Simulation summary

| Compound | Space group | Case | Theory | Remark | Result |
|---|---|---|---|---|---|
| Sn3CuBa | I4mm | (100) plane strained biaxially by -0.5% | r2SCAN meta-GGA | - | wavenumber of the lowest-lying optical phonon at the Brillouin zone centre (negative if imaginary) 67.54 1/cm |
| ZnMgS2 | Pna21 | (001) plane strained biaxially by -0.5% | r2SCAN meta-GGA | - | calculated lowest direct bandgap 3.497 eV |
| Pt2Ge | P63/mmc | in the unit cell of Ni2Ge | WC | - | calculated energy band gap 0.00 eV |
| AlIn2P2As | P3m1 | +1% biaxial (0001) strain at constant perpendicular cell length | r2SCAN meta-GGA | - | strain energy Es 2.583 meV/atom; average in-plane stress (tensile positive) 1.667 GPa |
| PtMg2 | Fm-3m | - | DFT-LDA | - | mean atomic volume 19.4 A^3/atom |
| Y3PdAl5 | P-62m | - | r2SCAN meta-GGA | - | lattice constant a 6.992 Å; unit cell dimension c 4.382 Å; mass density 4.547 g/cc; mean nearest-neighbour (NN) spacing 2.792 Å |
| InLaTe | P4/nmm | - | r2SCAN meta-GGA | without LO-TO splitting | highest optical phonon frequency at Γ 149 1/cm |
| Mg3ZnS2Te2 | Pmm2 | - | OFR2 | - | calculated energy band gap 2.02 eV |
| HfAg2 | P4/nmm | at 5 GPa | HSE06 hybrid DFT | without LO-TO splitting | highest optical phonon frequency at Γ 177 1/cm |
| AuYP | P-6m2 | - | optPBE-vdW | - | mean atomic volume 20.4 A^3/atom |
| ZrSc4Ag | P4/mmm | in the unit cell of MgSc4Zr | HSE06 hybrid DFT | - | DOS near EF (about ±0.2 eV) 0.899 states/eV per atom |
| 2H-CuYO2 | - | (0001) plane strained biaxially by -1% | r2SCAN meta-GGA | - | wavenumber of the lowest-lying optical phonon at the Brillouin zone centre (negative if imaginary) 38.60 1/cm; average electronic part of the relative permittivity 4.658; directionally averaged long-wavelength refractive index 2.158; Δn (ne − no) -0.152 |
| Bi3GaAl2Rb3H3 | R3 | ε_[1-100] = +3%, uniaxial | SevenNet-0+D3(BJ) (machine-learned potential) | - | wavenumber of the lowest-lying optical phonon at the Brillouin zone centre (negative if imaginary) 39.50 1/cm |
| Sn2CdPb2S5 | R-3m | (0001) plane strained biaxially by -1.5% | r2SCAN meta-GGA | - | calculated energy band gap 0.19 eV |
| Hg2Be2STe3 | Pmm2 | (001) plane strained biaxially by -3% | PET-OMAD-S+D3(BJ) (machine-learned potential) | - | mean atomic volume 24.0 A^3/atom |
| Mo2Ru3RhSi2 | I4mm | - | DFT (PBEsol) | - | bulk elastic modulus 293 GPa |
| GaCaSi | Imma | - | PET-OMAD-S (machine-learned potential) | - | mean atomic volume 18.8 A^3/atom |
| chalcopyrite zinc silicon nitride | - | - | DFT (PBEsol) | without LO-TO splitting | highest optical phonon frequency at Γ 883 1/cm |
| AsSeCl | P21/m | - | r2SCAN+D3(BJ) | - | lattice constant a 6.162 Å; b-axis lattice constant 3.723 Å; unit cell dimension c 6.438 Å; mass density 4.257 g/cc; mean nearest-neighbour (NN) spacing 2.554 Å; average nearest-neighbor distance around Se (CN = 3) 2.556 Å |
| LiNaRbSb | R3m | - | HSE06 hybrid DFT | - | mean atomic volume 35.7 A^3/atom |
| Al2B3N5 | Imm2 | - | HSE06 hybrid DFT | - | calculated energy band gap 4.48 eV |
| L12 Ni3Sn | Pm-3m | - | vdW-DF-cx | - | DOS near EF (about ±0.2 eV) 0.700 states/eV per atom; average vF 1.492 10⁵ m/s |
| Zn2La2PSbO2 | P4mm | ε_[100] = -1.5%, uniaxial | GAM | - | wavenumber of the lowest-lying optical phonon at the Brillouin zone centre (negative if imaginary) 37.67 1/cm |
| LuY3B4 | Cm | +1.6% biaxial (001) strain at constant perpendicular cell length | MS-B86bl | - | calculated energy band gap 0.00 eV |